DFT results

When Cs2SnGeI6 (space group Fm-3m, no. 225) (periodic 1/1 multilayer) is calculated with PET-OMat-S (machine-learned potential), the Hill-averaged shear modulus GH is 7.36 GPa, the isotropic Young's modulus in the Voigt–Reuss–Hill (VRH) scheme is 19.35 GPa, the Poisson's ratio (Voigt–Reuss–Hill average) is 0.314, the polycrystalline P-wave velocity is 2.499 km/s, the vt (polycrystal) is 1.301 km/s and the Debye temperature from elastic constants is 120.5 K.
We ran PBEsol on CuBS2 (space group I-42d, no. 122) and found that its V/N is 13.8 Å^3/atom.
We ran r2SCAN on Nb2SiC (space group P63/mmc, no. 194) (remark: doubtful: two programs disagree under PBEsol) and found that its optical extinction coefficient at a wavelength of 589 nm is 3.940.
When post-perovskite MgGeO3 is calculated with r2SCAN, the electron effective mass m* is 0.31 m0.
We ran MS-PBEl on ordered HfTe0.5Se0.5 (space group Pmc21, no. 26) and found that its N(E) within ~0.4 eV of EF is 0.348 states/eV per atom.
We ran WC on BaAuSi (space group P-6m2, no. 187) and found that its calculated VBM–CBM gap is 0.00 eV.
We ran OFR2 on MnCoFe2 (space group P4/mmm, no. 123) (periodic 1/1 multilayer) and found that its total magnetic moment per atom is 1.94 μB per atom.
When ZrNbMo2SiGe (space group Pm) (1 + 1 superlattice) is calculated with PBEsol, the N(E) within ~0.4 eV of EF is 0.613 states/eV per atom.
We ran HSE06 on AgCu3Au3In (space group P-6m2, no. 187) (periodic 1/1 multilayer) and found that its calculated VBM–CBM gap is 0.00 eV.
We ran r2SCAN on Ta6AlGa (space group C2/m) (2 + 2 superlattice) and found that its D_calc is 14.22 g/cm³, its average nearest-neighbor distance is 2.775 Å, its a is 9.530 Å, its b-axis lattice constant is 6.213 Å, its c-axis lattice parameter is 9.324 Å and its interaxial angle β in the conventional cell is 90.02 deg.
When Sr4Ag4AsPBi2 (space group P3m1, no. 156) (periodic 1/1 multilayer) is calculated with PBEsol, the ΔEf is -0.65 eV atom⁻¹.
When HfRh2As2 (space group P-3m1, no. 164) is calculated with PET-OMat-S (machine-learned potential), the Hill-averaged shear modulus GH is 44.72 GPa, the isotropic Young's modulus in the Voigt–Reuss–Hill (VRH) scheme is 121.5 GPa, the elastic stiffness constant C11 is 200.1 GPa, the elastic stiffness constant C12 is 119.2 GPa, the elastic stiffness constant C13 is 112.9 GPa and the elastic stiffness constant C33 is 197.3 GPa.
We ran PBEsol on LuIrAl2 (space group Cmcm, no. 63) and found that its V/N is 17.9 Å^3/atom.
We ran OFR2 on Pt3PdCoNiSi3Ge3 (space group Pm, no. 6) (periodic 1/1 multilayer) (remark: doubtful: it includes the strain energy of another functional's geometry) and found that its ΔEf is -0.36 eV atom⁻¹.
We ran LDA on a sheet of Te2As2S (two layers, turned 180°, Te over S) and found that its CBM depth below vacuum is 4.34 eV.
When Fe2Co4ZnSi (space group P4/mmm, no. 123) (periodic 1/1 multilayer) is calculated with PBEsol, the Hill-averaged shear modulus GH is 102.5 GPa, the isotropic Young's modulus in the Voigt–Reuss–Hill (VRH) scheme is 267.3 GPa, the Poisson's ratio (Voigt–Reuss–Hill average) is 0.304, the polycrystalline P-wave velocity is 6.563 km/s, the vt (polycrystal) is 3.486 km/s and the Debye temperature from elastic constants is 523.9 K.